Ni4Co5Ru [Pm, monoclinic], substitutional manganese impurity at the cobalt site (site 3 of 5), Mn doping level: 10% by HISS → electronic DOS in a window of about ±0.4 eV centered on the Fermi energy 0.256 states/eV per atom, degree of spin polarisation around E_F -24.45 %, total spin moment m_s of the cell 31.86 μB, largest on-site spin moment 3.987 μB
Sn6In5 [C2/m, monoclinic] by DFT (LDA) → electronic DOS in a window of about ±0.4 eV centered on the Fermi energy 0.485 states/eV per atom
Zr8CN2 [C2/m, monoclinic] by hybrid DFT (HSE06) → electronic DOS in a window of about ±0.4 eV centered on the Fermi energy 0.427 states/eV per atom
Ta5Ti5Si6 [Amm2, orthorhombic], neutral antisite titanium on the tantalum sublattice (next to 5 Si, 4 Ta and 6 Ti), periodic cell with 32 atoms by HSEsol → electronic DOS in a window of about ±0.4 eV centered on the Fermi energy 0.522 states/eV per atom
NiRb3O2 [P41212, tetragonal], neutral rubidium vacancy defect (4-fold site), periodic cell with 24 atoms by DFT (PBEsol) → electronic DOS in a window of about ±0.4 eV centered on the Fermi energy 0.484 states/eV per atom, degree of spin polarisation around E_F -99.56 %, total spin moment m_s of the cell 5 μB, largest on-site spin moment 0.930 μB
Yb3Si5 [P31m, trigonal], substitutional tin impurity at the silicon site (3-fold site), on 1 of 15 sublattice sites by DFT (r2SCAN) (remark: doubtful) → electronic DOS in a window of about ±0.4 eV centered on the Fermi energy 3.319 states/eV per atom
Al2PtRu [P4/mmm, tetragonal], neutral antisite aluminum on the ruthenium sublattice, periodic cell with 32 atoms by DFT (PBEsol) → electronic DOS in a window of about ±0.4 eV centered on the Fermi energy 0.247 states/eV per atom
V5GaGe2 [C2/c], neutral V vacancy (6-fold site), 32-atom cell by SG4 → electronic DOS in a window of about ±0.4 eV centered on the Fermi energy 0.876 states/eV per atom
Zr2Ti3C2N3 [C2/m, monoclinic], substitutional hafnium impurity at the zirconium site, Hf doping level: 16.7% by DFT (r2SCAN) → electronic DOS in a window of about ±0.4 eV centered on the Fermi energy 0.311 states/eV per atom
RuNbO4 [P-421m], Se substituting for O (next to 1 Nb and 2 Ru), 1 in 16 by r2SCAN+D3(BJ)-ATM → electronic DOS in a window of about ±0.4 eV centered on the Fermi energy 0.332 states/eV per atom
Zn7Pd2Sc3 [C2/m, monoclinic] by r2SCAN+rVV10 → electronic DOS in a window of about ±0.4 eV centered on the Fermi energy 0.684 states/eV per atom
AuAgCuIn3 [C2/m], neutral Cu vacancy, 36-atom cell by HSE12s → electronic DOS in a window of about ±0.4 eV centered on the Fermi energy 0.300 states/eV per atom
Fe5Ir4 [I4/mmm] by vdW-DF (remark: not the ground state) → electronic DOS in a window of about ±0.4 eV centered on the Fermi energy 1.236 states/eV per atom, degree of spin polarisation around E_F -6.29 %, largest on-site spin moment 2.561 μB
Ag3PdBa4 [Pmm2, orthorhombic], substitutional gold impurity at the palladium site, on 1 of 4 sublattice sites by DFT (r2SCAN) → electronic DOS in a window of about ±0.4 eV centered on the Fermi energy 0.686 states/eV per atom
ordered TaW0.75Mo0.25 [Pmmm, orthorhombic] by OFR2 → electronic DOS in a window of about ±0.4 eV centered on the Fermi energy 0.799 states/eV per atom
Al4Fe3VMn4Ti4 [P-43m, cubic] by BEEF-vdW (remark: doubtful) → electronic DOS in a window of about ±0.4 eV centered on the Fermi energy 1.037 states/eV per atom, degree of spin polarisation around E_F -27.99 %, largest on-site spin moment 2.540 μB
Ti2VPd9 [P4/mmm], neutral Pd vacancy (site 1 of 4), 48-atom cell by DFT (r2SCAN) → electronic DOS in a window of about ±0.4 eV centered on the Fermi energy 0.438 states/eV per atom, degree of spin polarisation around E_F 43.60 %, total spin moment m_s of the cell 7.094 μB, largest on-site spin moment 1.972 μB
α-WC, substitutional ruthenium impurity at the tungsten site, on 1 of 18 sublattice sites by hybrid DFT (HSE06) → electronic DOS in a window of about ±0.4 eV centered on the Fermi energy 0.084 states/eV per atom
NbW6Mo [P4/mmm] by DFT (r2SCAN) → electronic DOS in a window of about ±0.4 eV centered on the Fermi energy 0.395 states/eV per atom
Sn2ReMoS8 [P1, triclinic], substitutional germanium impurity at the tin site (site 1 of 2), on 1 of 6 sublattice sites by optB88-vdW → electronic DOS in a window of about ±0.4 eV centered on the Fermi energy 0.316 states/eV per atom
In2PAs [P4/mmm] by r2SCAN+SOC → electronic DOS in a window of about ±0.4 eV centered on the Fermi energy 0.495 states/eV per atom
ordered TiTa0.5Nb0.5C2 [I4/mmm, tetragonal] by DFT (LDA) → electronic DOS in a window of about ±0.4 eV centered on the Fermi energy 0.308 states/eV per atom
PdSc3O [Cmcm, orthorhombic], substitutional sulfur impurity at the oxygen site, on 1 of 6 sublattice sites by r2SCAN+rVV10 → electronic DOS in a window of about ±0.4 eV centered on the Fermi energy 0.765 states/eV per atom
HfCoIn5 [P4/mmm], Al substituting for In (12-fold site), 1 in 20 by r2SCAN+rVV10+SOC → electronic DOS in a window of about ±0.4 eV centered on the Fermi energy 0.429 states/eV per atom
TiB2 [P-3m1] by DFT (r2SCAN) → electronic DOS in a window of about ±0.4 eV centered on the Fermi energy 0.130 states/eV per atom
UAl2 [Fd-3m], Sc substituting for U, 1 in 8 by hybrid DFT (HSE06) (remark: doubtful: the cells may be in different spin or electronic states, so their differences needn't come from the stated change) → electronic DOS in a window of about ±0.4 eV centered on the Fermi energy 0.550 states/eV per atom, degree of spin polarisation around E_F 17.78 %, total spin moment m_s of the cell 20.3 μB, largest on-site spin moment 2.553 μB
MnCoSi2 [P4/mmm], neutral Co-on-Si antisite, 32-atom cell by DFT (PBEsol) → electronic DOS in a window of about ±0.4 eV centered on the Fermi energy 0.568 states/eV per atom, degree of spin polarisation around E_F -8.43 %, total spin moment m_s of the cell 1.041 μB, largest on-site spin moment 0.554 μB
cubic ReO3 by hybrid DFT (HSE06) → electronic DOS in a window of about ±0.4 eV centered on the Fermi energy 0.178 states/eV per atom
InNiLa [P31m, trigonal], substitutional magnesium impurity at the indium site, on 1 of 9 sublattice sites by DFT (PBEsol) → electronic DOS in a window of about ±0.4 eV centered on the Fermi energy 0.721 states/eV per atom
Ni4V3Si4 [Immm, orthorhombic], substitutional gallium impurity at the silicon site (8-fold site), on 1 of 12 sublattice sites by BLYP → electronic DOS in a window of about ±0.4 eV centered on the Fermi energy 0.861 states/eV per atom, degree of spin polarisation around E_F 8.61 %, total spin moment m_s of the cell 3.964 μB, largest on-site spin moment 0.553 μB
Al2Au4Sr3 [C2/m, monoclinic], neutral interstitial gold, periodic cell with 27 atoms by DFT (PBEsol) → electronic DOS in a window of about ±0.4 eV centered on the Fermi energy 0.521 states/eV per atom
Sn2VTa5 [P-4m2, tetragonal], substitutional manganese impurity at the vanadium site, on 1 of 4 sublattice sites by r2SCAN+rVV10 → electronic DOS in a window of about ±0.4 eV centered on the Fermi energy 0.859 states/eV per atom, degree of spin polarisation around E_F -17.40 %, total spin moment m_s of the cell 4.368 μB, largest on-site spin moment 3.332 μB